Computed values

Within SCAN+rVV10, Mg2SeI2 in P-3m1 is found to have a hole mass (harmonic mean over directions) of 0.574 m_e.
Within optB88-vdW, Ba3CaZn2N2Sb2 in Pm is found to have a hole mass (harmonic mean over directions) of 0.209 m_e.
A two-dimensional structure of SnGeS₂Se₂ in P2₁/m (layer number N = 1) was studied in EV93, where its hole mass (harmonic mean over directions) equals 0.630 m_e.
Within PBEsol+U, BeCuGaSe3 in Cm (remark: doubtful) is found to have a hole mass (harmonic mean over directions) of 0.761 m_e.
Ra₂AsI in R3̄m was studied in r²SCAN (remark: doubtful), where its hole mass (harmonic mean over directions) equals 1.426 m_e.
Within r2SCAN+D3(BJ), a two-dimensional structure of UB₂O₆ (uranyl metaborate) in C2/c (2L) (remark: doubtful) is found to have a hole mass (harmonic mean over directions) of 5.319 m_e.
Within r²SCAN, HgZnSTe in Cm is found to have a hole mass (harmonic mean over directions) of 0.161 m_e.
Mg₆SiCTe₂ in Fm3̄m was studied in revTPSS, where its hole mass (harmonic mean over directions) equals 0.244 m_e.
Al₃Ga₃S₆TeSe₂ in Cm was studied in r²SCAN, where its hole mass (harmonic mean over directions) equals 0.751 m_e and its energy of mixing from AlGaS2Se and AlGaS2Te in the Cm structure equals 1.34 meV/atom.
Within r²SCAN, ZnGa₂Se₃Te in C2 is found to have a hole mass (harmonic mean over directions) of 0.333 m_e.
Within PBEsol, MgAcReO6 in P312 is found to have a hole mass (harmonic mean over directions) of 2.021 m_e, a shear modulus (Hill average) of 44.18 GPa, a Young's modulus (Hill average) of 117.5 GPa, an elastic constant C11 of 194.7 GPa and an elastic constant C12 of 96.75 GPa.
La₂FeAlO₆ in I4/m was studied in HISS (remark: not the ground state), where its hole mass (harmonic mean over directions) equals 1.547 m_e and its largest spin moment on one atom equals 4.211 μB.
Within PBEsol, SrSn5Te6 in C2/m is found to have a hole mass (harmonic mean over directions) of 0.096 m_e, a shear modulus (Hill average) of 25.31 GPa, a Young's modulus (Hill average) of 63.75 GPa, a Poisson's ratio (Hill average) of 0.259 and a longitudinal speed of sound in a polycrystal of 3.539 km/s.
La₂YLuO₄Te₂ in Amm2 was studied in r²SCAN, where its hole mass (harmonic mean over directions) equals 0.516 m_e, its shear modulus (Hill average) equals 28.75 GPa, its Young's modulus (Hill average) equals 76.95 GPa, its energy of mixing from LaYO2Te and LaLuO2Te in the I4mm structure equals -0.180 meV/atom, its Poisson's ratio (Hill average) equals 0.338 and its longitudinal speed of sound in a polycrystal equals 4.109 km/s.
Within PBEsol, GaBiV2O8 in P-1 (remark: doubtful) is found to have a hole mass (harmonic mean over directions) of 1.494 m_e.
Within PBEsol, Ba₃SrCu₂Si₄O₁₄ in Cm (remark: doubtful) is found to have a hole mass (harmonic mean over directions) of 2.561 m_e.